Simulation summary

At the PBE0-D3(BJ) level, the gas-phase reaction Al(iPr-amd)(C2H5)2 → Al(CH3CH(CH3)NC(CH3)NCHCH3)(C2H5)2 + CH3 (iPr-amd: N,N'-diisopropylacetamidinate) (remark: not checked against measurements) shows a reaction enthalpy at 298 K of 307.1 kJ/mol and a reaction entropy at 298 K and 1 bar of 183 J/(mol K).
According to r2SCAN, STHs (O-O peroxide defect, q = +2) in a-In-Ga-O (In/Ga = 2/1) (localized within a few Å of a VBM O site, initial d(O–In) = 2.14, 2.19, 2.20, 2.27 Å) (remark: a learned potential made the glass; not checked against measurements, and a related check on crystals missed; one site in one model) has a transition level below conduction band (+2/0) of 0.97 eV and a transition level above valence band (+2/0) of 0.43 eV.
According to r2SCAN+rVV10 on rescaled rev-vdW-DF2 geometries, Ga in place of one Co atom 4.0 Å below the ferromagnetic Co(0001) surface (remark: the same calculation in rev-vdW-DF2 missed its lab check on pure metals) has a substitution energy (Ga taken from gaseous GaH3 minus 3/2 H2, Co returned to ferromagnetic solid Co) of -1.80 eV.
According to ωB97M-V/SMD//B3LYP-D4, the third transition state in the aqueous cleavage of the Si-N bond of Si(NH2)2F-NHSiH3 (a cluster model of silicon nitride) by HF (3 further explicit waters, etchant at 1 mol/L, associative path; at this point: 3 H transfers) has a Si-N Wiberg bond order (bond to the leaving group) of 0.67, an intrinsic atomic orbital charge on the central Si of 1.84 e and an intrinsic atomic orbital charge on the leaving N of -1.20 e.
At the one-shot HSE06 on r2SCAN+rVV10 orbitals and geometries level, a slab model of the tetragonal HfO2 (100) surface (P42/nmc, free-standing, 8 cation layers) (indices based on a 3.6 × 3.6 × 5.2 Å unit cell, +3% in-plane biaxial strain, no adsorbates) (remark: not checked against measurements; the film left that phase as it relaxed, and what it became depends on the search) shows an excess energy per surface area (mean of both faces, relative to the equally strained crystal) of 1.185 J/m² and an energy relative to the bulk monoclinic (P21/c) phase without strain of 559.3 meV per cation.
At the ωB97X-D3(BJ) level, gaseous BMe(AsH3)⁺ (doublet, cation of: (arsine)(methyl)boron) shows a B-C distance of 1.515 Å, a B-As distance of 2.045 Å and a As-B-C angle of 131 degrees.
According to transition-state theory on optB88-vdW//r2SCAN+rVV10, the reaction EtOH → OEt* + H* (by O-H scission, opening one of the surface's Si-O bonds; EtOH = ethanol) on a-SiO2 with a surface OH coverage of 4.1 per nm² (A = 1.45 nm², P = 10 Pa) (remark: r2SCAN+rVV10 missed its lab check on sticking probabilities; a lower path may exist; one patch of a glass that a learned potential made; the slab has a lower form; with estimated vibrations) has a log10 of the rate constant of the reaction from the adsorbed state in s⁻¹ (250 °C) of -0.2.
At the r2SCAN+rVV10 level, the reaction O-[C4H12NSi]* + HfCl4 → O-HfCl3* + [C4H12NSi]Cl at a full inhibitor layer of bis(dimethylamino)dimethylsilane (bound by SiMe2(NMe2)2 + H* → SiC4H12N* + C2H7N; 3.1 per nm²), less one molecule per cell, on a-Ta2O5 with a surface OH coverage of 4.7 per nm² (slab cell with a surface area of 1.27 nm²) (remark: not checked against measurements; one patch of a glass that a learned potential made; the slab has a lower form) shows a transition-state energy (relative to the separated reactants) of 0.70 eV and a reaction energy (from the separated reactants to the adsorbed products) of -0.61 eV.
According to r2SCAN+rVV10, W-substituted SrTiO3 perovskite (1 W replacing Ti, 1 Sr vacancy, 8-f.u. cell) (lowest arrangement found, stress-free, space group R3, pseudocubic axes a ≤ b ≤ c) (remark: not checked against measurements; omits the quantum motion that keeps real SrTiO3 non-polar; includes local shifts around the defects) has a mean polar displacement of Ti along a of 0.058 Å, a mean polar displacement of Ti along b of 0.058 Å and a mean polar displacement of Ti along c of 0.058 Å.
According to LDA, a 5-layer stack of WS2 in AbA CaC AbA BaB AbA stacking (sites labeled bottom to top, uppercase for anions and lowercase for cations) (remark: not checked against measurements) has a valence band maximum relative to the vacuum above of -5.305 eV and a conduction band minimum relative to the vacuum above of -4.357 eV.
At the r2SCAN-D4//ωB97X-D3(BJ) level, the gas-phase dissociative electron attachment e⁻ + TaCl5(NCMe) → TaCl4(NCMe) + Cl⁻ (NCMe: acetonitrile) (remark: not checked against measurements) shows a thermochemical threshold energy at 0 K of 0.15 eV.
According to ωB97M-V/SMD//B3LYP-D4 with 12 explicit outer waters, the aqueous equilibrium [VO2(OH)2]⁻ + C2H2O4 ⇌ [VO2(C2O4)(H2O)]⁻ + H2O (ligand, in any protonation state: oxalate) (remark: not checked against measurements, and ωB97M-V/SMD's mean absolute error on binding constants is 1.8 log units) has a log10 of the equilibrium constant at 25 °C of 8.1 and a standard Gibbs energy of reaction at 25 °C of -46.1 kJ/mol.
At the r2SCAN-D4/SMD//B3LYP-D4 level, the aqueous cleavage of the Ge-Si bond of Ge(SiH3)(OH)2-SiH3 (a cluster model of SiGe) by water (helped by NH3) (3 further explicit waters, etchant at 1 mol/L, associative path) (remark: this method missed its lab check) shows a Gibbs energy of the reactant complex relative to the separated reactants (25 °C) of 7.7 kJ/mol, a Gibbs energy of the first intermediate relative to the separated reactants (adduct, 25 °C) of 40.8 kJ/mol, a Gibbs energy of the second intermediate relative to the separated reactants (with the bond broken and a new group on the center, 25 °C) of 96.8 kJ/mol, a Gibbs energy of the third transition state relative to the separated reactants (H transfer, 25 °C) of 91.9 kJ/mol and a Gibbs energy of the product complex relative to the separated reactants (25 °C) of -12.7 kJ/mol.
At the PBEsol ΔSCF on r2SCAN+rVV10 geometries level, a C atom (bonded to 2 H, C and Al, and to Ni of the surface) of intact adsorbed AlEt3 on bare NiSi(010), in the setting Pnma, whose b is the shortest axis (coverage 0.89 per nm²) (remark: not checked against measurements; the thin slab distorts; the surface is metastable, as it has a lower form; at best metastable, as a reacted form is lower) shows a core-level C 1s binding-energy shift (relative to C bonded to 2 H, C and Al in gaseous AlEt3, after adding the adsorbate-free surface's work function) of -0.93 eV.
At the rev-vdW-DF2 level, atomic Br adsorbed on the clean NiAl(110) surface (surface concentration 1.08E14 cm-2) shows a shortest bond from adsorbate Br to surface Al of 2.54 Å.
According to PBE0-D3(BJ)//ωB97X-D3(BJ), the gas-phase ion-pair formation e⁻ + NbO(NH2) → Nb(NH2)⁺ + O⁻ + e⁻ (remark: not checked against measurements) has a thermochemical threshold energy at 0 K of 12.31 eV.
At the LDA level, polar orthorhombic (Pca21) Hf0.5Zr0.5O2 with Si on 6.25% of the cation sites ((111) film at -1% biaxial strain, one quasi-random Hf15Zr15Si2O64 cell, uniform polarization reversal through the tetragonal structure) (remark: not checked against measurements; the tetragonal structure is distorted) shows a switching barrier of 25.6 meV per formula unit, an energy of the reversed state relative to the start, with the dopants left in place of 11.4 meV per formula unit and a spontaneous polarization (half the charge switched along c) of 46.9 μC/cm².
According to r2SCAN-D4//ωB97X-D3(BJ), gaseous LaCp2⁻ (singlet, anion of: bis(cyclopentadienyl)lanthanum) (remark: a ground state's spin is unsure) has an electronic energy of the triplet relative to the singlet of 0.01 eV.
According to ωB97M-V/C-PCM//B3LYP-D4, the formation of SiHCl(SiH3)2 and SiH4 from HCl and SiH(SiH3)3 in aqueous solution (1 mol dm⁻³ in pure water, undissociated forms, no explicit solvent) (remark: checked against only a few measurements) has a Gibbs energy of reaction at 25 °C of -74.8 kJ/mol.
At the ωB97X-D3(BJ) level, gaseous B(allyl)Me2⁻ (doublet, anion of: (allyl)dimethylborane) (remark: the ion is at best metastable) shows a Hirshfeld charge on the B atom of 0.01 e, a Hirshfeld charge on the allyl ligand of -0.56 e, a Hirshfeld charge on each methyl ligand of -0.22 e, a Hirshfeld spin population on the B atom of 0.05, a Hirshfeld spin population on the allyl ligand of 0.91 and a Hirshfeld spin population on each methyl ligand of 0.01.
At the HISS level, a dangling bond on twofold Si-coordinated N with H added near the Si3N4/Si(001) interface (0.7 Å deep in Si, measured from interface 1) (remark: one site in one model; a lower structure may be missing; includes a wider rearrangement of the stack; the same calculation in HSE06 missed its lab check) shows a transition level above valence band of Si (+2/0) of 0.24 eV.
At the PBE0-D3(BJ)/SMD//B3LYP-D4 level, the aqueous oxidation of the Si-C bond of Si(OH)3-CH2SiH3 (a cluster model of SiC or SiCO) by peracetic acid (with 3 more explicit water molecules and 1 mol dm⁻³ etchant, oxidation in more than one step, not the most favourable route found) (remark: this method missed its lab check) shows a Gibbs energy barrier at 25 °C (largest rise from the reactants or any minimum reached first) of 136.3 kJ/mol.
At the rev-vdW-DF2//r2SCAN+rVV10 level, SiH3(NMe2) adsorbed on bare GaAs(110) (associative (non-dissociative) adsorption at 0.74 nm⁻²) (remark: the same calculation in r2SCAN+rVV10 missed its lab check) shows an adsorption energy (negative if bound) of -0.73 eV.
According to HSE06//r2SCAN+rVV10, Cl-covered AlN(10-10) at a coverage of 13.0 Cl atoms/nm², starting from the clean surface (A = 0.93 nm² per surface cell) (remark: a rebuilt layer, which a real surface needn't reach) has a shift of the vacuum level from the unmodified surface (against the potential deep in the slab) of 2.59 eV.
According to B2GP-PLYP-D3(BJ)//ωB97X-D3(BJ), the reaction CH3Cl(g) + e⁻ → CH3⁻(g) + Cl(g) (remark: not checked against measurements) has a thermochemical threshold energy at 0 K of 3.48 eV.
At the harmonic transition-state theory on rev-vdW-DF2 level, the reaction CHNH* → HCN* + H* on Si-terminated IrSi(011) (axes b < a < c) (remark: this method missed its lab check on barriers) shows a log10 of the forward rate constant in s⁻¹ (200 °C) of -2.5, a log10 of the forward rate constant in s⁻¹ (300 °C) of 0.3, a log10 of the forward rate constant in s⁻¹ (400 °C) of 2.2 and a log10 of the backward rate constant in s⁻¹ (300 °C, per site at unit coverages) of 4.9.
According to HSE06 on r2SCAN geometries, an In atom (bonded to 6 O; to 5 O without the defect; 3.30 Å from the defect) at an O vacancy holding one H (charge +1; as H on metal; the missing O was bonded to 3 In and 1 Zn; nearest metals In at 2.0 Å, Zn at 2.5 Å, In at 2.6 Å, In at 2.8 Å and In at 3.0 Å) in amorphous In-Zn oxide (In:Zn = 5:1) (remark: such values missed their lab check, which had only other elements; a learned potential made the glass; the sign means little, as η is near 1) has a quadrupole coupling C_Q of ¹¹⁵In of 243 MHz.
According to HSE06 ΔSCF on r2SCAN geometries, the Os_Si defect in beta-Si3N4 (charge 0, atom: N with 2 Si at 1.71 to 1.73 Å and 1 Os at 1.86 Å, 1.9 Å from the defect) (remark: such values missed their lab check) has a core-level N 1s binding-energy shift (relative to the same site in the perfect crystal) of 0.23 eV and a core-level N 1s binding-energy shift (relative to the mean over N's sites in the perfect crystal) of -0.07 eV.
At the PBE0-D3(BJ) on r2SCAN+rVV10 geometries level, the reaction Si-O + NH3 → Si-NH2 + H-O of one molecule with one Si-O bond in amorphous SiOCN with 11 at.% H (Si40O40N18C10H14 model) (one representative bond, r = 1.63 Å, attacked atom Si (neighbors O ×1, N ×2, C ×1), leaving atom O (neighbors Si ×2, bond angle 114°)) (remark: barely checked against measurements; the glass is a bond-switching model; probably about 0.2 eV too low, to judge by coupled cluster on molecules) shows a transition-state energy (relative to the free gas and the empty glass) of 2.14 eV and an activation barrier (from the molecule's lowest state beside the bond) of 2.88 eV.
At the r2SCAN level, an O atom (neighbours Ga at 1.85 Å (which has 4 O), Zn at 1.90 Å (5 O), Zn at 1.92 Å (3 O); 2.61 Å from the defect) at an O vacancy holding two H (charge +1; as two H on metals; the missing O was bonded to 1 Ga and 2 Zn; nearest metals Zn at 1.8 Å, Ga at 2.2 Å, Zn at 2.5 Å, Zn at 3.3 Å and Ga at 3.7 Å) in low-density a-InGaZnO4 model with ρ = 5.53 g·cm⁻³ (remark: a learned potential made the glass; the structure isn't a minimum in HSE06; this form is never the stable one in HSE06) shows a net s spin on the atom (in its PAW sphere) of 0.003 electrons and a net p spin on the atom (in its PAW sphere) of 0.123 electrons.
According to scalar-relativistic r2SCAN, the Be + Ag system (two neutral atoms in free space) (Ag → Be (at rest), vs. E_lab, classical scattering on the repulsive part of V(r), lowest state found) (remark: not checked against measurements) has a nuclear stopping cross section (at 1297 eV) of 419 eV Å², a nuclear stopping cross section (at 3891 eV) of 699 eV Å², a nuclear stopping cross section (at 12969 eV) of 1020 eV Å² and a nuclear stopping cross section (at 38907 eV) of 1290 eV Å².
At the r2SCAN ΔSCF on r2SCAN+rVV10 geometries level, a surface Ir atom (bonded to 9 Ir, and to C of the adsorbate; 0.2 Å above the adsorbate-free surface's top heavy atom) beside intact adsorbed Mo(CO)6 on clean (111) surface of iridium (areal coverage of 0.98 per square nanometer) (remark: its lab check passed, but had no case like this; at best metastable, as a reacted form is lower) shows a core-level Ir 4f7/2 binding energy (from the Fermi level, calibrated to one measured line) of 60.76 eV, a core-level Ir 4f7/2 binding-energy shift (relative to the substrate's own line) of -0.05 eV, an initial-state part of the Ir 4f7/2 shift (relative to the substrate's own line) of -0.25 eV and a final-state (screening) part of the Ir 4f7/2 shift (relative to the substrate's own line) of 0.20 eV.